Compound	Symmetry	System	Theory	Remark	Surface energy [J/m²]
InAl3N4	R3m	(11-20) surface, 8.0 Å film	HSEsol+SOC	doubtful: it includes the strain energy of another functional's geometry	1.9